1. Ti diffusing along the (11-22)[1-100] STGB of hcp Ru: PBEsol (remark: the same calculation in r2SCAN missed its lab check) Em(Ti_Ru–V_Ru) along [1-100] 2.11 eV, Em(Ti_Ru–V_Ru) along [11-2-3] 1.49 eV